With r2SCAN+rVV10, we obtain for Sr₂ScPaS₆ [P2₁/c, #14] an average QTAIM atomic volume of Sr of 19.0 Å^3, an average QTAIM atomic volume of Sc of 10.1 Å^3, an average QTAIM atomic volume of Pa of 18.3 Å^3 and an average QTAIM atomic volume of S of 29.8 Å^3. Calculations on Ca₂Ag₃Zn [Cm, #8] with r2SCAN meta-GGA yield an average QTAIM atomic volume of Ca of 15.0 Å^3, an average QTAIM atomic volume of Ag of 27.6 Å^3 and an average QTAIM atomic volume of Zn of 21.8 Å^3. With r2SCAN+rVV10, we obtain for C₁₂H₁₂CuN₈ [P-1, #2] an average QTAIM atomic volume of Cu of 9.9 Å^3, an average QTAIM atomic volume of C of 10.0 Å^3, an average QTAIM atomic volume of N of 13.9 Å^3 and an average QTAIM atomic volume of H of 6.2 Å^3. With r2SCAN meta-GGA, we obtain for ErNb₆Sn₅ [R-3m, #166] an average QTAIM atomic volume of Er of 17.2 Å^3, an average QTAIM atomic volume of Nb of 17.6 Å^3 and an average QTAIM atomic volume of Sn of 25.5 Å^3. Calculations on Sc₄Ir₂Pt [R-3m, #166] with r2SCAN meta-GGA yield an average QTAIM atomic volume of Sc of 11.0 Å^3, an average QTAIM atomic volume of Ir of 31.9 Å^3 and an average QTAIM atomic volume of Pt of 23.8 Å^3. With r2SCAN+rVV10, we obtain for NaLiPbCl4 [Imma] an average QTAIM atomic volume of Na of 9.1 Å^3, an average QTAIM atomic volume of Li of 3.9 Å^3, an average QTAIM atomic volume of Pb of 23.6 Å^3 and an average QTAIM atomic volume of Cl of 35.3 Å^3. Calculations on Au3Bi2Sb2 [C2/m] with r2SCAN+rVV10 yield an average QTAIM atomic volume of Au of 24.0 Å^3, an average QTAIM atomic volume of Bi of 27.4 Å^3 and an average QTAIM atomic volume of Sb of 26.9 Å^3. With r2SCAN meta-GGA, we obtain for PdCuSb2 [P-3m1] an average QTAIM atomic volume of Pd of 18.5 Å^3, an average QTAIM atomic volume of Cu of 13.5 Å^3 and an average QTAIM atomic volume of Sb of 24.1 Å^3.